HSE06-D3(BJ)//r2SCAN+rVV10 gives the etch step (*O)SiF3 + Cl2(g) → *OCl + SiClF3(g) (Cl2 breaking the last Si-O back bond; once the site has reacted with 2 HF) on amorphous SiO2 surface bearing 4.1 OH per square nanometer (initial d(Si-F) = 1.56, 1.57, 1.57 Å and d(Si-O) = 1.60 Å at the reacting Si, 1.60 Å bond broken, cell area 1.45 nm²) (remark: one patch of a glass that a learned potential made; one site of one small amorphous model; the surface is metastable, as it has a lower form) a calculated band gap of the thin slab before the reaction step, including surface states of 7.53 eV, a vacuum-referenced highest occupied eigenvalue of the slab prior to the step of -9.13 eV and a lowest unoccupied level of the slab relative to the vacuum level before reaction of -1.60 eV.
r2SCAN+rVV10 predicts that the etch step (*N)2(*NH)SiH + HF(g) → (*N)2(*NH)SiF + H2(g) (HF replacing H) on β-Si3N4(0001) with 6.0 Si-H and 6.0 NH per nm² (1.50 nm² cell) has a calculated band gap of the thin slab before the reaction step, including surface states of 4.51 eV, a calculated gap between the highest occupied and lowest unoccupied levels of the thin slab at the TS, including surface states of 4.46 eV and a calculated electronic band gap of the thin slab model at the end of the step, including surface states, with any evolved gas removed of 4.56 eV.
HSE06-D3(BJ)//r2SCAN+rVV10 gives the etch step F2(g) → F (on the site's own Si and its neighbour Si) + F (on the site's own Si), with the surface's Si-Si parted (the first reaction of F2 near the Si-Si back bond of (*Si)(*SiF)SiF2; once the site has reacted with 1 F2) on Si(110), with one F on each top Si atom (1.25 nm² cell) (remark: its k-points omit Γ, so the gap may be too wide) a calculated band gap of the thin slab before the reaction step, including surface states of 2.45 eV, a vacuum-referenced highest occupied eigenvalue of the slab prior to the step of -7.44 eV, a lowest unoccupied level of the slab relative to the vacuum level before reaction of -4.99 eV, a calculated gap between the highest occupied and lowest unoccupied levels of the thin slab at the TS, including surface states of 1.60 eV and a calculated energy gap E_g of the thin slab with its surface states after reaction, before product desorption of 2.44 eV.
HSE06-D3(BJ)//r2SCAN+rVV10 predicts that the reaction GaCl3(g) → GaCl2* + Cl* (dissociative adsorption; GaCl2 goes to the P atom and Cl to the Ga atom) at two bonded surface atoms (bare Ga and bare P) on clean GaP(110) slab (cell area 1.25 nm²) (remark: its k-points omit Γ, so the gap may be too wide) has a calculated thin-slab band gap including surface states before the reaction of 2.34 eV, a position of the slab's highest filled level on the vacuum scale prior to the reaction step of -6.03 eV, a slab LUMO energy relative to vacuum before the reaction step of -3.69 eV, a calculated gap between the highest occupied and lowest unoccupied levels of the thin slab at the transition state (surface states included) of 2.38 eV and a calculated band gap E_g of the thin slab with its surface states in the product-adsorbed configuration of 2.44 eV.
HSE06-D3(BJ)//r2SCAN+rVV10 gives the etch step (*Ge)(*Si)Ge(OH)2 + H2O(g) + H2O(g) → (*Ge)Ge(OH)3 + *SiH + H2O(g) (H2O breaking the Ge-Si back bond, with a second H2O as the proton's relay; once the site has reacted with 1 H2O) on hydrogen-passivated Si0.5Ge0.5(100)-2×1 surface with a single H bonded to every dimer atom (Ge site (starting bonds O 1.79, O 1.80, Si 2.40, Ge 2.44 Å) whose 2.40 Å bond is broken, cell area 1.22 nm²) (remark: its k-points omit Γ, so the gap may be too wide; one random arrangement of the alloy) a calculated band gap of the thin slab before the reaction step, including surface states of 2.09 eV, a vacuum-referenced highest occupied eigenvalue of the slab prior to the step of -5.30 eV, a lowest unoccupied level of the slab relative to the vacuum level before reaction of -3.21 eV, a calculated gap between the highest occupied and lowest unoccupied levels of the thin slab at the TS, including surface states of 1.91 eV, a calculated electronic band gap of the thin slab model at the end of the step, including surface states, with any evolved gas removed of 2.22 eV and a highest occupied orbital energy ε_HOMO of the slab relative to E_vac (post-step, any volatile product removed) of -5.48 eV.
HSE06-D3(BJ)//r2SCAN+rVV10 predicts that the etch step CHF3(g) → CHF2 (on 1 O) + F (on 1 Ge) (CHF3 breaking its C-F bond) on bare (110)-oriented rutile GeO2 surface (cell area 1.07 nm²) (remark: sensitive to the slab's thickness) has a calculated band gap of the thin slab before the reaction step, including surface states of 3.49 eV, a vacuum-referenced highest occupied eigenvalue of the slab prior to the step of -9.17 eV, a lowest unoccupied level of the slab relative to the vacuum level before reaction of -5.68 eV, a calculated gap between the highest occupied and lowest unoccupied levels of the thin slab at the TS, including surface states of 3.53 eV and a calculated energy gap E_g of the thin slab with its surface states after reaction, before product desorption of 3.55 eV.
HSE06-D3(BJ)//r2SCAN+rVV10 predicts that the etch step F2(g) → F (on a further Ge and a further Ge) + F (on the site's own Ge), with the surface's Ge-Ge parted (the first reaction of F2 near the Ge-Ge back bond of (*Ge)GeF3; once the site has reacted with 2 F2) on Ge(100)-2×1 with the dangling bond of every dimer atom saturated by one F (cell area 1.28 nm²) (remark: its k-points omit Γ, so the gap may be too wide) has a calculated band gap of the thin slab before the reaction step, including surface states of 1.82 eV, a vacuum-referenced highest occupied eigenvalue of the slab prior to the step of -7.82 eV, a lowest unoccupied level of the slab relative to the vacuum level before reaction of -5.99 eV and a calculated energy gap E_g of the thin slab with its surface states after reaction, before product desorption of 1.86 eV.
HSE06-D3(BJ)//r2SCAN+rVV10 predicts that the etch step (*Cl)2(*O)2AlCl → the surface without it + AlCl3(g) (AlCl3 leaving; once the site has reacted with 3 HCl) on clean α-Al2O3(1-102) surface (cell area 1.22 nm²) has a calculated band gap of the thin slab before the reaction step, including surface states of 5.80 eV, a vacuum-referenced highest occupied eigenvalue of the slab prior to the step of -8.13 eV and a lowest unoccupied level of the slab relative to the vacuum level before reaction of -2.33 eV.
HSE06-D3(BJ)//r2SCAN+rVV10 predicts that the etch step Br2(g) → 2 Br (each on 1 Ga) (Br2 breaking its Br-Br bond) on pristine GaSb(110) (cell area 1.58 nm²) (remark: its k-points omit Γ, so the gap may be too wide) has a calculated band gap of the thin slab before the reaction step, including surface states of 1.67 eV, a vacuum-referenced highest occupied eigenvalue of the slab prior to the step of -5.24 eV and a lowest unoccupied level of the slab relative to the vacuum level before reaction of -3.57 eV.
HSE06-D3(BJ)//r2SCAN+rVV10 gives the etch step *SnF2 + *O + HF(g) + HF(g) → *SnF2-F + *O-H + HF(g) (HF splitting its H-F bond over SnF2 and O, with a second HF as the proton's relay) on rutile SnO2(110) covered by 4.7 terminal F and 4.7 bridging F atoms per nm² (r(Sn–O) 2.02, 2.02, 2.03 and 2.03 Å, r(Sn–F) 2.08 and 2.08 Å in the initial state, 1.29 nm² cell) (remark: sensitive to the slab's thickness) a calculated band gap of the thin slab before the reaction step, including surface states of 3.25 eV, a vacuum-referenced highest occupied eigenvalue of the slab prior to the step of -10.97 eV, a lowest unoccupied level of the slab relative to the vacuum level before reaction of -7.72 eV, a calculated gap between the highest occupied and lowest unoccupied levels of the thin slab at the TS, including surface states of 3.28 eV, a calculated electronic band gap of the thin slab model at the end of the step, including surface states, with any evolved gas removed of 3.27 eV and a highest occupied orbital energy ε_HOMO of the slab relative to E_vac (post-step, any volatile product removed) of -11.11 eV.
HSE06-D3(BJ)//r2SCAN+rVV10 predicts that the reaction N-H* + AlH3(NEtMe2) → N-AlH2(NEtMe2)* + H2 (first ligand exchange) on AlN(10-10), with one NH2 on each top Al and one H on each top N (0.93 nm² cell) has a calculated thin-slab band gap including surface states before the reaction of 4.89 eV, a position of the slab's highest filled level on the vacuum scale prior to the reaction step of -5.95 eV, a slab LUMO energy relative to vacuum before the reaction step of -1.06 eV, a calculated gap between the highest occupied and lowest unoccupied levels of the thin slab at the transition state (surface states included) of 4.08 eV, a calculated gap between the highest occupied and lowest unoccupied levels of the reacted thin slab (surface states included, any gaseous product removed) of 4.39 eV and a highest occupied orbital energy E_HOMO of the reacted slab (vacuum level at zero, any gaseous product desorbed) of -5.09 eV.
HSE06-D3(BJ)//r2SCAN+rVV10 predicts that the reaction O-Ti(OiPr)3* + H2O → O-Ti(OH)(OiPr)2* + iPrOH (co-reactant's ligand exchange; following O-H* + Ti(OiPr)4 → O-Ti(OiPr)3* + iPrOH; the grafted Ti is bonded to two O and one OH of the surface) on monoclinic ZrO2(001) hydroxylated to 7.5 bridging OH/nm² (cell area 1.07 nm²) has a calculated thin-slab band gap including surface states before the reaction of 5.21 eV, a position of the slab's highest filled level on the vacuum scale prior to the reaction step of -6.97 eV, a slab LUMO energy relative to vacuum before the reaction step of -1.76 eV, a calculated gap between the highest occupied and lowest unoccupied levels of the thin slab at the transition state (surface states included) of 4.67 eV, a calculated gap between the highest occupied and lowest unoccupied levels of the reacted thin slab (surface states included, any gaseous product removed) of 5.31 eV and a highest occupied orbital energy E_HOMO of the reacted slab (vacuum level at zero, any gaseous product desorbed) of -7.03 eV.
r2SCAN+rVV10 predicts that the etch step *In + *OH + HF(g) + H2O(g) → *In-F + H2O(g) + H2O(g) (HF turning OH into H2O, with H2O as the proton's relay) on bixbyite In2O3(111) hydroxylated with 3.4 bridging OH nm⁻² (cell area 1.78 nm²) has a calculated band gap of the thin slab before the reaction step, including surface states of 1.73 eV and a calculated electronic band gap of the thin slab model at the end of the step, including surface states, with any evolved gas removed of 1.74 eV.
HSE06-D3(BJ)//r2SCAN+rVV10 predicts that a neutral Y atom on Al's site in hydrogen-covered AlN(000-1) (H on three of every four top atoms, 1.00 nm² cell) (remark: its k-points omit Γ, so the gap may be too wide) has a calculated gap of the thin slab with its surface states with Y in the second atomic layer of 3.89 eV, an E_HOMO − E_vac of the slab with Y in the second atomic layer of -4.56 eV and a LUMO level of the slab with Y one layer below the top atomic layer (vacuum level = 0) of -0.67 eV.
HSE06-D3(BJ)//r2SCAN+rVV10 gives the etch step *MgCl + HCl(g) → *MgCl-Cl + H (on 1 O) (HCl splitting its H-Cl bond; once the site has reacted with 1 HCl) on pristine MgO(100) (cell area 1.41 nm²) a calculated band gap of the thin slab before the reaction step, including surface states of 4.89 eV, a vacuum-referenced highest occupied eigenvalue of the slab prior to the step of -6.98 eV and a lowest unoccupied level of the slab relative to the vacuum level before reaction of -2.09 eV.
r2SCAN+rVV10 gives a neutral S atom on Si's site in Si(001)-(2×1):H at −3.0% in-plane strain (cell area 2.22 nm²) (remark: a carrier lies partly on the slab's underside; its k-points omit Γ, so the gap may be too wide) a calculated gap of the thin slab with its surface states (with S in the fourth atomic layer (under a dimer row)) of 0.22 eV and a calculated slab band gap including surface states, with S in the sixth atomic layer of 0.24 eV.